Simulation summary

With r2SCAN with a full core hole, we obtain for an O atom (neighbours Ga at 1.85 Å (which has 5 O), Zn at 1.85 Å (4 O), In at 2.11 Å (5 O)) in amorphous InGaZnO4 of low density (5.24 g/cm³) (defect-free, quenched sample 7, 1 eV broadening, energy scale calibrated to ZnO's measured peak) (remark: such values missed their lab check; a learned potential made the glass) a photon energy at which the O K-edge absorption cross section first reaches 0.25 Mb of 532.52 eV, a normalized first moment of the O K-edge XAS spectrum over 528–548 eV of 538.34 eV, an O K-edge XAS peak position (1st of 3 peaks) of 535.9 eV, an energy position of oxygen K-edge XANES peak 2 of 3 of 544.7 eV and an oxygen K-edge NEXAFS peak position (3rd peak out of 3) of 547.0 eV.